First-principles data

r²SCAN molecular dynamics run on Si2N2O, recoil event initiated on the oxygen sublattice, sinoite-type, a > b > c, coordinated by 2 Si, 200-atom cell, T = 0 K, initial velocity along [0.34 -0.12 -1], 70° from a bond vector toward a neighbor, aimed to miss the N atom 3.4 Å ahead by 0.9 Å, one run at a recoil energy of 10.9 eV finished: recoil atom kinetic energy after 29.07 fs = 0.74 eV, recoil atom kinetic energy after 41.29 fs = 0.46 eV, recoil atom kinetic energy after 62.34 fs = 0.11 eV, recoil atom kinetic energy after 93.92 fs = 0.17 eV, recoil atom kinetic energy after 139.53 fs = 0.11 eV, recoil atom kinetic energy after 209.71 fs = 0.11 eV
r2SCAN run on O_i in amorphous In2O3, at a site where it relaxes in charge state 0 to a peroxide ion, with O–In bonds of 2.12 and 2.20 Å on one O and 2.17 and 2.21 Å on the other (remark: a learned potential made the glass; not checked against measurements, and a related check on crystals missed; a single hole may be bound too weakly; one site in one model) finished: effective correlation energy U_eff = -0.33 eV
ωB97M-V//PBE0-D3(BJ) run on gas-phase reaction MnCp(CO)2(SMe2) → MnCp(CO)(SMe2) + CO (remark: this method missed its lab check; unsure, as CCSD(T) disagrees) finished: bond dissociation enthalpy at 298 K = 149.4 kJ mol⁻¹, reaction Gibbs free energy at 298 K and 1 bar = 94 kJ mol⁻¹, reaction Gibbs free energy at 500 K and 1 bar = 56 kJ mol⁻¹, reaction Gibbs free energy at 700 K and 1 bar = 19 kJ mol⁻¹
HSE06 on r²SCAN geometries run on amorphous In-Zn-O with In:Zn = 1:5, Zn atom (neighbours O at 1.97, 2.02, 2.03 and 2.10 Å; H at 1.67 Å; nearest metal Zn at 2.73 Å; 1.67 Å from the defect) at interstitial H (charge 0; as H on metal; nearest metals Zn at 1.7 Å, Zn at 1.7 Å, Zn at 2.5 Å, Zn at 2.9 Å and Zn at 3.0 Å) (remark: a learned potential made the glass; the structure isn't a minimum in HSE06; the isotropic part lacks core polarization; this form is never the stable one in HSE06) finished: A_iso(⁶⁷Zn) = -45.1 MHz, ⁶⁷Zn hyperfine principal value (smallest in magnitude) = -27.7 MHz, intermediate-magnitude ⁶⁷Zn A-tensor principal component = -43.9 MHz, largest-magnitude ⁶⁷Zn A-tensor principal component = -63.7 MHz
RPBE//r²SCAN+rVV10 run on slab of GaN(10-10) with one OH adsorbed at each top-layer Ga site and one H at each top-layer N site, etch step *Ga + *NH + HCl(g) + H2O(g) → *Ga-Cl + *NH-H + H2O(g) (HCl splitting its H-Cl bond over Ga and NH, with H2O as the proton's relay), supercell cross-section 0.99 nm² (remark: not checked against measurements) finished: energy of co-adsorption of both molecules prior to reaction (exothermic negative) = -0.14 eV, reaction energy from separated reactants to separated products = 1.69 eV, relative energy of the adsorbed product state (separated reactants = 0) = 1.73 eV, E_des of the gaseous product = -0.04 eV
r²SCAN+rVV10//rev-vdW-DF2 run on SiI3CH3 adsorbed on C54-TiSi2(111) with Si termination (remark: the same calculation in rev-vdW-DF2 missed its lab check on binding energies) finished: adsorption free energy in the harmonic approximation at 200 °C and 10 Pa = 0.69 eV, adsorption free energy in the harmonic approximation at 300 °C and 10 Pa = 0.95 eV, adsorption free energy in the harmonic approximation at 400 °C and 10 Pa = 1.22 eV
HISS run on H interstitial in amorphous In-Ga-O (In:Ga = 1:2), mean over samples, Fermi level at the conduction band minimum, against ½H2 (remark: a learned potential made the glass; not checked against measurements) finished: minimum formation energy among the sites for charge +1 = -0.59 eV, most-stable-site formation energy (charge -1, only hydridic H counted at -1) = 0.17 eV
PBEsol run on rutile TiO2 with 2 Y for Ti and 1 O vacancy in 12 formula units, lowest arrangement found, stress-free, space group Pm, the ideal rutile cell's axes a ≤ b (remark: the same calculation in r2SCAN+rVV10 missed its lab check; the rutile cell can't hold a distortion that may lower it; functionals disagree on whether it's polar; the soft mode is very sensitive to the pseudopotentials; the cell is polar, so this may be a frozen ferroelectric's response; its symmetry isn't settled; undoped rutile TiO2 comes out much too soft) finished: soft-mode wavenumber along a = -14 cm^-1, wavenumber of the soft transverse optical phonon polarised along b = -14 cm^-1, soft TO mode frequency for E ∥ c = 227 cm^-1, Δε_soft/ε_ion along a = 0.59, relative weight of the soft mode in the phonon part of the permittivity (E ∥ b) = 0.59, soft-mode dielectric strength normalised to the sum over all polar phonons (E ∥ c) = 0.15
r²SCAN+rVV10 run on a single Ni adatom on bare GaAs(110), including any reaction with the surface (remark: this method missed its lab check; an atom lies within the surface; it reacts with the surface, and a lower structure may well be missing) finished: single-atom adsorption strength relative to the gas-phase atom (higher = more strongly bound) = 3.72 eV
LDA run on stack of two WSSe monolayers with opposing dipoles (S-W-Se/Se-W-S) in the AbA BcB arrangement, stacking listed bottom to top, anions in uppercase, symmetric dual-gate doping, electronic temperature 300 K, fixed atomic positions (remark: not checked against measurements) finished: fraction of the 2DHG in layer 1 from the bottom at sheet density ps = 3×10¹³ cm⁻² = 0.46, fraction of the 2DHG in layer 2 from the bottom at sheet density ps = 3×10¹³ cm⁻² = 0.54, fraction of the 2DHG in layer 1 from the bottom at sheet density ps = 1×10¹³ cm⁻² = 0.45, fraction of the 2DHG in layer 2 from the bottom at sheet density ps = 1×10¹³ cm⁻² = 0.55, fraction of the 2DHG in layer 1 from the bottom at sheet density ps = 0.3×10¹³ cm⁻² = 0.45, fraction of the 2DHG in layer 2 from the bottom at sheet density ps = 0.3×10¹³ cm⁻² = 0.55
r²SCAN+rVV10 run on a free-standing (110) film of 8 cation layers cut from monoclinic (P21/c) HfO2, with 3 HCl taken up on each face per 38 Å² cell (remark: not checked against measurements; some molecules are loosely bound and turn easily; sensitive to the arrangement of H) finished: avg. bond length of OH bound to 3 cations (higher-E_vac face) = 2.25 angstrom, mean Bader charge on OH coordinated to 3 cations on the higher-vacuum-level side = -0.67 e, average bond length of H2O bonded to 1 cation on the surface with the higher vacuum level = 2.14 angstrom, average Bader charge of H2O bonded to 1 cation on the surface with the higher vacuum level = -0.01 e
B3LYP-D4/C-PCM with no outer waters run on [Au(OH)(H2O)3]2+ cation in aqueous media, square-planar configuration, multiplicity 1 finished: bond length r(O-H) at the H bearing the most positive charge = 0.981 angstrom, zero-point energy correction = 239.1 kJ mol⁻¹, Au coordination number = 4
rev-vdW-DF2 run on Al(Me-amd)I2 adsorbed on Al-terminated θ-CuAl2(001), Me-amd: N,N'-dimethylacetamidinate (remark: this method missed its lab check on binding energies) finished: adsorption free energy in the harmonic approximation at 200 °C and 10 Pa = -0.35 eV, adsorption free energy in the harmonic approximation at 300 °C and 10 Pa = 0.01 eV, adsorption free energy in the harmonic approximation at 400 °C and 10 Pa = 0.37 eV
r²SCAN-D4//ωB97X-D3(BJ) run on loss of a neutral Ga atom on electron ionization of gaseous Ga(SH) to leave SH⁺ and 2 free electrons (remark: not checked against measurements) finished: 0 K thermochemical limit for the reaction = 13.93 eV
LAK on r²SCAN geometries run on amorphous indium gallium zinc oxide with an atomic ratio of In:Ga:Zn = 1:1:4, O atom (bonded to 1 Ga and 2 Zn; 3.46 Å from the defect) at an O vacancy holding one H (charge -1; as H on metal; the missing O was bonded to 1 In and 3 Zn; nearest metals Zn at 1.6 Å, Zn at 1.8 Å, In at 2.0 Å, Zn at 2.1 Å and Zn at 3.5 Å) (remark: such values missed their lab check; a learned potential made the glass; it may ionize in a larger cell; metals trap two of the electrons, and in HSE06 such forms are almost never as stable as charge +1) finished: NQCC C_Q for ¹⁷O = 4.67 MHz
ωB97M-V/C-PCM//B3LYP-D4 run on Sc–O bond cleavage in Sc(OH)2(H2O)-OSc(OH)2(H2O) (a cluster model of Sc2O3) by H2O2 in aqueous solution with the reagent's O–O bond left intact, 3 extra explicit H2O, [etchant] = 1 M, incoming ligand coordinates to the metal first (remark: this method missed its lab check; includes the metal's uptake of water; the metal may hold too few waters; forms with a further bridge, which can be much lower, were left out) finished: free energy of the pre-reaction complex with respect to the isolated reactants at 25 °C = -80.2 kJ mol⁻¹, free energy of the Sc–O bond-forming transition state TS1 relative to the isolated reactants at 25 °C = -61.2 kJ mol⁻¹, ΔG for forming the first intermediate, with the bond unbroken and a new non-water ligand on the metal, from the separate reactants at 25 °C = -91.0 kJ mol⁻¹, Gibbs free energy change from the isolated reactants to the second transition state (hydrogen transfer) at 25 °C = -79.9 kJ mol⁻¹, ΔG of the second intermediate vs. separated reactants (bond intact, new ligand other than H2O on the metal, 25 °C) = -103.8 kJ mol⁻¹, relative Gibbs energy of TS3 (Sc-O scission, 25 °C, separated reactants = 0) = -58.7 kJ mol⁻¹
r²SCAN-D4//ωB97X-D3(BJ) run on dissociative electron attachment to gas-phase CBrI yielding CBr⁻ + I (remark: not checked against measurements) finished: 0 K thermochemical limit for the reaction = 0.47 eV
RPBE run on interfacial Mn at coincident Cu(001)/TiN(001), solute coverage 1 atom per 0.83 nm², 13:9 coincidence cell, 33.7° rotation, TiN strained 1.5% and 1.5% (remark: the same calculation in r2SCAN missed its lab check; an idealized interface, with no sites tried inside the TiN) finished: Rice-Wang change in cleavage work per impurity atom (negative when embrittling), impurity left on the Cu side of the cleaved interface = 0.57 eV
rev-vdW-DF2 run on cyclo[CH(O)CHCH2CH2CHCH]* + * → cyclo[CH(O)CHCH2CHCHCH]* + H* over Rh(211) (remark: this method missed its lab check) finished: transition-state energy relative to the adsorbed reactant = 0.26 eV
LDA run on antiparallel bilayer of GaSe-type AlS on H-MoTe2 in AbA CbbC stacking, anion positions in capital letters, lowest plane first, strained to remove the lattice mismatch (remark: not checked against measurements) finished: Ev vs. top-surface vacuum level = -5.088 eV, conduction band minimum relative to the top vacuum level = -4.417 eV
r²SCAN+rVV10 run on La/Ta-codoped HfO2 in the antipolar Pbca phase, 6.25 cation% La and 6.25 cation% Ta, 0 GPa, Hf28La2Ta2O64 quasirandom supercell, single configuration finished: effective coordination number of oxygen = 3.3, mean bond length at O sites = 2.133 angstrom
ωB97X-D3(BJ) run on gas-phase reaction Hf(CH3O)3Cp + cyclo[NHSiH2NHSiH2] → Hf(NHSiH2NHSiH2(cyclo[CHCHCHCHCH]))(CH3O)3, second reactant: a molecular model of a silazane ring of two Si; surface modeled: silicon nitride finished: reacting Hf-C bond length in reactant 1 = 2.51 angstrom, BO_Mayer(Hf–C) of the reacting bond in reactant 1 = 1.56, Hirshfeld atomic charge on hafnium in reactant 1 = 0.73 e
r2SCAN run on sulfur impurity at the (10-11)[1-210] symmetric tilt boundary in hexagonal close-packed ruthenium, Ru substitutional site, 1.4 Å off the boundary plane, 1 solute/0.66 nm² (remark: this method missed its lab check) finished: E_seg relative to a substitutional site in bulk Ru (negative if bound) = -0.34 eV
rev-vdW-DF2 run on the reaction MoOCl3* → MoOCl2* + Cl* on Si-terminated tetragonal MoSi2(112) (remark: this method puts whole depositions too far uphill) finished: reaction energy for separately adsorbed reactants and products = -0.94 eV